Calculated properties

Task: estimate the HSE06 hybrid DFT result for a neutral sodium vacancy (14-fold site) in tetragonal Na5CuO2Te (P4/mmm, No. 123) (supercell size: 36 atoms).
Answer: theoretical largest energy gap near the Fermi level 2.711 eV, theoretical energy gap between occupied and unoccupied states 0.000 eV, net μ_spin per cell 1 μB and largest on-site spin moment 0.139 μB

Task: estimate the r2SCAN meta-GGA result for a neutral Al vacancy in Ti2ZnAl (P4/mmm) (32-atom cell).
Answer: DOS within ~0.4 eV of E_F 0.924 states/eV per atom

Q: What does r2SCAN meta-GGA give for a (010) slab of monoclinic Ca2C2At (C2/c, No. 15) (4.2 Å thick layer)?
A: The ⟨d_NN⟩ is 2.091 angstrom, the height difference between the highest and lowest nuclei in the film is 3.815 angstrom and the minimum distance between any two atoms is 1.277 angstrom.

Q: What does DFT-LDA give for a bismuth substitutional on silicon in monoclinic silicon disulfide (SiS2) (P2_1/c, No. 14) (1 out of 12)?
A: The net μ_spin per cell is 0.999 μB and the largest on-site spin moment is 0.294 μB.